Simulation summary

Hf2Ta3Rh (R-3m) was studied in PBEsol, where its volume per atom equals 19 A^3/atom.